Calculated properties

r2SCAN+rVV10 run on clean Cu(111), C atom (in C4H10AlO; bonded to H, O and 2 C) of the adsorbed product of the step AlMe2(OiPr) → AlMe(OiPr)* + Me*, coverage 1.14 per nm² (remark: the product may have lower forms) finished: bond length d(C-H) = 1.10 Å, bond length d(C-O) = 1.44 Å, lower end of the C–C bond-length range = 1.51 Å, maximum bond distance r_max(C–C) = 1.52 Å, z coordinate relative to the highest non-hydrogen atom of the slab without adsorbate = 3.4 Å